Simulation summary

C10H6Te2 (space group P-1, #2), -3.6% biaxial strain parallel to (001), zero out-of-plane strain by M06-HF -> theoretical Eg (direct) 7.886 eV
AlCo5 (space group P4/mmm, #123), in the unit cell of Pt5Al by r²SCAN -> theoretical E_gap 0.0 eV
PdCoIr2Si2 (space group P3m1, #156), -2% biaxial strain parallel to (0001) by HSEsol -> DOS near EF (about ±0.4 eV) 0.283 states/eV per atom, DOS spin polarization near EF -12.83 %, largest local spin magnetic moment μ_spin 2.138 μ_B
Pt2Sn2TiSe10 (space group C2/m, #12) by LDA -> DOS near EF (about ±0.4 eV) 0.234 states/eV per atom
InAlCuAgTe4 (space group I-4, #82) by PBEsol -> Hill-averaged shear modulus GH 19.16 GPa, Young's modulus (Voigt–Reuss–Hill average) 51.14 GPa, c11 67.30 GPa, c12 43.81 GPa, c13 43.37 GPa
manganese(II) chloride (MnCl2) (space group Cmc2_1, #36) by PBEsol+DMFT -> largest lasting magnetic moment of any d shell in the paramagnetic regime 4.875 μ_B, largest instantaneous d-electron local moment 4.888 μ_B
Al2GaAs3 (space group P3m1, #156) by r²SCAN -> Hill-averaged shear modulus GH 44.75 GPa, Young's modulus (Voigt–Reuss–Hill average) 112.0 GPa, c11 140.7 GPa, c12 49.46 GPa, c13 32.86 GPa
ZnHgCd2Te4 (space group Pm, #6) by Stillinger-Weber (force field) (remark: without LO-TO splitting) -> maximum zone-center phonon frequency (no LO-TO splitting) 256 1/cm
Ni5Pt2Fe2Mn (space group P4/mmm, #123) by r²SCAN -> heat of formation -0.1 eV per atom
joséite-B (Bi4Te2S), in the unit cell of Sb4Te2S by r2SCAN+D3(BJ) -> mean nearest-neighbour distance 2.977 angstrom, avg. 1NN shell distance (Bi site) 2.981 angstrom
palmierite-type strontium orthovanadate by r2SCAN-L (remark: doubtful) -> directional harmonic mean hole mass ⟨1/mh*⟩⁻¹ 2.290 mₑ
Ca6LiNa2N3Se3 (space group C2/m, #12), +1.5% biaxial strain parallel to (100) by PET-MAD-S 1.6+D3(BJ) (machine-learned potential) -> volume 20 Å³ per atom
MnCu2GeS4 (space group I-42m, #121) by r²SCAN -> photon energy at which the absorption coefficient reaches 10 μm⁻¹ 1.983 eV, reflectance at 589 nm 29.33 %, refractive index at 589 nm 3.248, k (589 nm) 0.581, refractive index at 193 nm 2.218, k (193 nm) 1.568
SnGeO4 (space group Cmmm) by PBEsol -> electron effective mass m* 0.19 mₑ
BaRb2SiSe4 (space group I-42m, #121) by SG4 -> wavenumber of the lowest-lying optical phonon at the Brillouin zone centre (negative if imaginary) -29.33 1/cm, mean clamped-ion dielectric constant 4.281, direction-averaged n(0) 2.069, refractive index difference ne − no 0.111
Sn3TiS2Se4Te2 (space group P3m1, #156) by rev-vdW-DF2 -> volume 25 Å³ per atom
Al2PtTi6 (space group P-62m, #189) by MACE-MPA-0 (machine-learned potential) -> heat of formation -0.4 eV per atom
TiGaInScO6 (space group R3, #146) by PET-OMat-S (machine-learned potential) -> c44 68.78 GPa, νH 0.317, longitudinal sound speed in the polycrystalline material 6.847 km s⁻¹, transverse acoustic velocity vT in polycrystalline form 3.546 km s⁻¹, Debye temperature (elastic) 521.3 K
MoCa2O4 (space group I4/mmm, #139) by r²SCAN -> DOS near EF (about ±0.2 eV) 0.339 states/eV per atom
Al2In3P5 (space group R3m, #160) by PET-OMat-S (machine-learned potential) -> Hill-averaged shear modulus GH 35.98 GPa, Young's modulus (Voigt–Reuss–Hill average) 91.52 GPa, c11 120.1 GPa, c12 42.90 GPa, c13 35.35 GPa, c33 134.7 GPa
Pd5ScGe2 (space group Immm, #71) by vdW-DF3-opt2 -> DOS near EF (about ±0.2 eV) 0.444 states/eV per atom
NpOSe (space group P4/nmm, #129), +0.8% [100] uniaxial strain by r²SCAN (remark: doubtful: the cells may be in different spin or electronic states, so their differences needn't come from the stated change) -> net magnetic moment μ 1.0 μB per atom
TiPtAl2 (space group P4/mmm) by MACE-MPA-0 (machine-learned potential) -> Hill-averaged shear modulus GH 62.88 GPa, Young's modulus (Voigt–Reuss–Hill average) 166.0 GPa, c11 229.5 GPa, c12 94.77 GPa, c13 134.2 GPa, c33 199.7 GPa
GaCoMoC (space group P-3m1, #164) by r2SCAN+rVV10 -> volume 12 Å³ per atom
Nb4Ta3Hf (space group Cmmm, #65) by MACE-MPA-0 (machine-learned potential) -> heat of formation 0.0 eV per atom
Y2Ru2Ga3 (space group C2/m) by SevenNet-l3i5 (machine-learned potential) -> bulk modulus K 100 GPa
CdAg2SiSe4 (space group I-42m, #121) by PBE0 -> volume 26 Å³ per atom
CoTa5Si2 (space group P-4m2, #115) by MS0 -> heat of formation -0.2 eV per atom
PtPd2V3 (space group P4/mmm, #123) by HSE06 -> DOS near EF (about ±0.2 eV) 0.525 states/eV per atom, Hill-averaged shear modulus GH 115.3 GPa, Young's modulus (Voigt–Reuss–Hill average) 297.8 GPa, c11 494.6 GPa, c12 89.42 GPa, c13 141.5 GPa
Cu2NaKRb2As2 (space group Pm, #6) by PET-OMat-S (machine-learned potential) -> volume 29 Å³ per atom
Mn8C (space group Fm-3m, #225) by r²SCAN (remark: doubtful) -> net magnetic moment μ 0.9 μB per atom
LaAuO3 (space group Ama2) by PBEsol -> bulk modulus K 114 GPa